Computed values

At the HSE level, P on the C site (P_C) (next to 3 Hf and 3 Zr) in Zr3Hf2C2N3 (space group R3m) (substitution level 1/8) shows a density of states within about 0.4 eV of the Fermi level of 0.203 states/eV per atom.
At the r²SCAN level, Co2IrTi (space group P4/mmm) shows a lattice constant a of 3.657 Å and a lattice constant c of 3.662 Å.
According to HSE, the (100) face of SnAg2BeS4 (space group I-42m) (13.1 Å thin film) has a theoretical band gap of 1.58 eV.
At the GGA-PBEsol level, ScPd4Au3 (space group I4/mmm) shows a bulk modulus of 176 GPa.
According to GGA-PBEsol, SnAg2SrS2Se2 (space group C2) has a volume of 24.5 Å³ per atom.
At the SevenNet-l3i5 (machine-learned potential) level, a neutral C-site vacancy (V_C) (next to 3 Si and 1 W) in WSi2C3 (space group P3m1) (24-atom cell, chemical potentials of the pure elements) shows a formation energy of 2.00 eV.
According to HSE, Se on the S site (Se_S) (site 3 of 4) in Mo3MgS4 (space group P-1) (substitution level 1/16) has a substitution energy of 0.31 eV.
According to HSE, the (110) surface of YScRuAg (space group P4mm) (4.7 Å film) has a work function of 3.36 eV.
At the GGA-PBEsol level, V2Ta5C7 (space group R-3m) shows a density of states within about 0.4 eV of the Fermi level of 0.378 states/eV per atom, a shear modulus (Hill average) of 221.1 GPa, a Young's modulus (Hill average) of 542.8 GPa, an elastic constant C11 of 611.9 GPa, an elastic constant C12 of 164.4 GPa and an elastic constant C13 of 218.3 GPa.
According to r²SCAN, As on the S site (As_S) (site 2 of 3) in Bi3PS3 (space group P2_1/m) (substitution level 1/12) has a theoretical widest gap near the Fermi level of 0.741 eV and a theoretical gap between filled and empty levels of 0.000 eV.
At the r²SCAN level, the (10-10) surface of Mg2LaAu4Zn (space group R-3m) (5.2 Å film) shows a work function of 3.65 eV.
According to AM05, the (001) face of AgScSrTe3 (space group P2_1/m) (9.5 Å thin film) has an electron affinity of 4.01 eV.
According to SevenNet-0+D3(BJ) (machine-learned potential), a sheet of Zr3S2Se4 (space group C2/m) (3 layers) has a cleavage energy of 0.45 J/m².
At the DFT-LDA level, P substituting for C in Ti2C (space group I41/amd) (1 in 8) shows a density of states within about 0.4 eV of the Fermi level of 0.636 states/eV per atom.
At the SevenNet-l3i5 (machine-learned potential) level, the (100) face of GaAu4Hf (space group Cmmm) (7.3 Å thin film) shows a surface energy of 0.60 J/m².
According to PET-OMat-S (machine-learned potential), a neutral Ca-site vacancy (V_Ca) in BiCuCaBaO5 (space group P4mm) (36-atom cell, chemical potentials of the pure elements) has a formation energy of 7.03 eV.
According to GGA-PBEsol, Mn on the Cr site (Mn_Cr) in Pt7Cr (space group Fm-3m) (substitution level 1/4) has a density of states within about 0.4 eV of the Fermi level of 1.265 states/eV per atom, a spin polarisation near the Fermi level of 21.49 %, a net spin moment of the cell of 15.73 μB and a largest spin moment on one atom of 3.930 μB.
At the OFR2 level, ZrV7C4S4 (space group P-3m1) (middle pair) (remark: doubtful: it includes the strain energy of another functional's geometry) shows an interaction energy of the pair (negative for attraction) of 0.319 eV.
At the EAM (force field) level, AlNiPt2Co2 (space group P4mm) (remark: doubtful: it relaxed to a cell whose proportions differ from the given one's by over 8%) shows a shear modulus (Hill average) of 52.89 GPa, a Young's modulus (Hill average) of 142.1 GPa, an elastic constant C11 of 237.9 GPa, an elastic constant C12 of 89.85 GPa, an elastic constant C13 of 129.6 GPa and an elastic constant C33 of 183.5 GPa.
At the DFT-LDA level, W on the Y site (W_Y) in hexagonal yttrium oxide (space group P-3m1) (substitution level 1/18) shows a theoretical widest gap near the Fermi level of 2.383 eV and a theoretical gap between filled and empty levels of 0.745 eV. When undoped Y2O3 (cubic, Ia-3) is measured, the band gap is 5.6 eV.
According to r2SCAN+SOC, the (010) face of In2Pd8La (space group P-1) (18.5 Å thin film) has a density of states within about 0.2 eV of the Fermi level of 0.390 states/eV per atom.
According to r2SCAN+D3(BJ), a neutral In-on-Al antisite in Ba2In7Al (space group P-4m2) (40-atom cell) has a density of states within about 0.4 eV of the Fermi level of 0.259 states/eV per atom.
According to GAM, a neutral Mg-site vacancy (V_Mg) in cesium magnesium bromide (space group P6_3/mmc) (30-atom cell, chemical potentials of the pure elements) has a formation energy of 5.24 eV.
According to GGA-PBEsol, Fe2VSc (space group P4/mmm) has a volume of 12.9 Å³ per atom.